## freestanding (010)-oriented ZrO$_{2}$ thin film 6 cation layers thick, cut from the ferroelectric orthorhombic Pca2_1 phase, c as the polar axis, unpassivated
r2SCAN+rVV10 results
remark: not checked against measurements
effective co-ordination number of cation layer 1, counting inwards from each face and averaging the two: 5.4
effective co-ordination number of cation layer 2, counting inwards from each face and averaging the two: 6.8
effective co-ordination number of cation layer 3, counting inwards from each face and averaging the two: 6.8

## M-phase (P21/c) HfO$_{2}$ ($\bar{1}$01) film with 7 layers of metal ions and vacuum on both sides, pristine surface
r2SCAN+rVV10 results
remark: not checked against measurements
effective co-ordination number of cation layer 1, counting inwards from each face and averaging the two: 5.0
effective co-ordination number of cation layer 2, counting inwards from each face and averaging the two: 6.8
effective co-ordination number of cation layer 3, counting inwards from each face and averaging the two: 6.7
effective co-ordination number of cation layer 4, counting inwards from each face and averaging the two: 6.8

## freestanding (001)-oriented Hf$_{0.5}$Zr$_{0.5}$O$_{2}$ thin film 8 cation layers thick, cut from the ferroelectric orthorhombic Pca2_1 phase, H$_{2}$O coverage of 2 per 26 Å² on each side, polar axis along [001], Hf and Zr on alternating planes, faces identified by the as-cut polarization
r2SCAN+rVV10 results
remark: not checked against measurements; the film left that phase as it relaxed, and what it became depends on the search
eff. coordination no., cation layer 1 from the positive-polarization side: 6.7
eff. coordination no., cation layer 2 from the positive-polarization side: 6.7
eff. coordination no., cation layer 3 from the positive-polarization side: 6.7
eff. coordination no., cation layer 4 from the positive-polarization side: 6.7
eff. coordination no., cation layer 5 from the positive-polarization side: 6.7
eff. coordination no., cation layer 6 from the positive-polarization side: 6.7

## a free-standing (010) film of 7 cation layers cut from brookite (Pbca) TiO2, indexed on a 9.2 × 5.4 × 5.1 Å cell, bare
r2SCAN+rVV10 results
remark: not checked against measurements
effective co-ordination number of cation layer 1, counting inwards from each face and averaging the two: 4.5
effective co-ordination number of cation layer 2, counting inwards from each face and averaging the two: 5.5
effective co-ordination number of cation layer 3, counting inwards from each face and averaging the two: 5.7
effective co-ordination number of cation layer 4, counting inwards from each face and averaging the two: 5.7

## unsupported slab model of β-Ga$_{2}$O$_{3}$(010) built from 10 cation layers of the C2/m crystal, 12.2 x 3.0 x 5.8 Å reference cell for hkl, uncovered surfaces
r2SCAN+rVV10 results
remark: not checked against measurements
effective co-ordination number of cation layer 1, counting inwards from each face and averaging the two: 4.3
effective co-ordination number of cation layer 2, counting inwards from each face and averaging the two: 4.5
effective co-ordination number of cation layer 3, counting inwards from each face and averaging the two: 4.8
effective co-ordination number of cation layer 4, counting inwards from each face and averaging the two: 4.9
effective co-ordination number of cation layer 5, counting inwards from each face and averaging the two: 4.9